Crystal, Space group, Case, Theory, Theoretical band gap [eV]
double perovskite LaMgNaO6Te, -, -, HSE06, 4.85
monoclinic AgHfRbTe3, P21/m, -, G0W0 with spin-orbit coupling, 0.91
rhombohedral CdInPSe, R3m, -, r2SCAN, 0.93
Ag3MnF7, P4/mbm, -, HSE06, 3.00
BiTiNbO6, P1, -, HSE06, 3.84
orthorhombic Zn(NH3)CO3, Pna21, -, QSGW, 9.04
tetragonal MgSe4SnTl2, I-42m, -, r2SCAN+rVV10, 0.89
triclinic AuIn31Se32Te16, P1, spin polarization neglected, r2SCAN+rVV10, 0.25